First-principles data

compound	space group	method	result
Fe2AgBr6Cl2	P-1	r²SCAN+U+rVV10 shifted to the HSE06 gap	refractive index at long wavelengths 2.32; electronic permittivity 5.40; refractive index at 589 nm 2.18; birefringence at long wavelengths 0.444; birefringence at 589 nm 0.284; onset of direct absorption at 1 per μm 1.11 eV
In7AlP8	F-43m	r²SCAN+rVV10	elastic constant (C11) 104 GPa; elastic constant (C12) 57.8 GPa; elastic constant (C44) 47.5 GPa
intermetallic Pd6AgZn5	Immm	r²SCAN	permittivity at 633 nm (ε1) -6.1; permittivity at 633 nm (ε2) 13
intermetallic LaYMg4	F-43m	r²SCAN	unscreened plasma energy of free electrons 3.24 eV; lowest plasmon 4.68 eV; width of clear window above plasmon 0.00 eV; plasmonic quality −ε1/ε2 at 633 nm 0.37; sunlight absorbed by an opaque piece 34 %; daylight through a 10 nm film 29 %